Simulation summary

Mg3V7Si5O20 (C2/m), (201) surface by r²SCAN+U (remark: may be polar) → surface formation energy 1.8 J/m^2
SrZnAl2S5 (Pna21) by DFT (r2SCAN) → calculated bandgap 3.5 eV
Al4O5 (P21/c), treated as non-magnetic by DFT (r2SCAN) → formation enthalpy -3.0 eV/atom
Na21CdZr12O35(NO2) (Pm) by hybrid DFT (HSE06) → calculated bandgap 4.3 eV